Computed values

## In4Ga2P3As3 [P3m1], pressurized to 3 GPa
PBEsol results
calculated direct band gap: 0.165 eV

## CsKPdH2 [R3m]
HSEsol results
calculated direct band gap: 2.730 eV

## Sr2Nb2S7 [Cmc2_1]
HSE06 results
calculated direct band gap: 1.170 eV

## LiTiRuAs [F-43m]
SCAN results
calculated direct band gap: 1.249 eV

## KHg2InSe4 [I222]
RS-DDH results
calculated direct band gap: 2.598 eV

## AgAlS2 [R-3m]
HSE06 results
calculated direct band gap: 3.204 eV
experiment: AgAlS2 (chalcopyrite, I-42d): band gap 3.13 eV

## Sr3Al2As3P [C2], -1.2% [100] uniaxial strain
GLLB-SC results
calculated direct band gap: 2.648 eV

## Hf2N2Se [Immm]
HSE06 results
calculated direct band gap: 2.916 eV